a free-standing (111) slab of polar orthorhombic (Pca21) Hf₀.₅Zr₀.₅O₂ with 5 cation layers (polar axis c, Hf and Zr in alternate planes, with 2 × (OH⁻ added on the positive face and H⁺ added on the negative face) per 45 Å² cell) was studied in one-shot HSE06 on r2SCAN+rVV10 orbitals and geometries (remark: not checked against measurements; sensitive to the arrangement of H; the k-mesh can miss a band edge), where its EA (positive polar face) equals 0.93 eV. Within r2SCAN+rVV10, an isolated slab of 10 cation layers cleaved from bulk α-Ga₂O₃ (corundum, R-3c) along the (11-20) plane (indexed on a 5.0 × 5.0 × 13.4 Å cell, bare) (remark: not checked against measurements; the k-mesh can miss a band edge) is found to have an electron affinity from the bulk CBM, averaged over both surfaces of 4.84 eV.